First-principles data

According to r2SCAN, paired Ni-on-Si and Si-on-Ni antisites in L12 trinickel silicide (charge: 0) has an energy cost of swapping two nearby atoms of 1.54 eV.
At the r2SCAN level, a Sm3FeAlS7(10-10) slab (P63) (top layer half a plane of Fe, then 2 S) shows a surface energy per unit area of 0.63 J/m².
According to HSE06, the point defect Va_Li in Li4WO5 (P-1) (site 1f at 0.5 0 0.5) (remark: further charges may be stable) has a trap level Et − Ev (+1/-1) of 1.00 eV and a trap depth Ec − Et (+1/-1) of 4.06 eV.
According to r2SCAN with HSE06 band edges, the point defect Va_O in pretulite (scandium phosphate) (in the growth that favours it most) has a formation energy ΔEf with the Fermi level at the center of the bandgap of 1.31 eV.